{"formula": "clean (0001) facet of Ru", "case": "MoO2Cl2 adsorbed on a full inhibitor layer of butanal (bound by butanal → C4H7O* + ½ H2; 3.8 per nm²), 1.57 nm² of surface per supercell", "xc": "r2SCAN+rVV10", "shortest distance from the molecule's Cl to the surface's Ru [Å]": 2.41, "shortest distance from the molecule's Mo to an inhibitor's O [Å]": 2.02, "height of the precursor's Mo above the undisturbed layer's top heavy atom [Å]": -0.6, "net Bader charge of the adsorbed molecule [e]": -0.18}